crystal; method; remark; transition-state energy relative to the separately adsorbed reactants [eV]
cyclo[C(CHC)CHCCHCHCH](ads) + O(ads) → cyclo[C(CHC)CCCHCHCH](ads) + OH(ads) on Ru(10-11); rev-vdW-DF2; "this method missed its lab check; the barrier may be too low, as DFT didn't follow the whole path"; 1.68
Mo(C2H5)Br3 + H → MoBr3 + C2H6 reaction with all species adsorbed on Mo(110); r2SCAN+rVV10//rev-vdW-DF2; "the same calculation in rev-vdW-DF2 missed its lab check; a reactant or product has no intact minimum; further bonds break past the saddle"; 1.06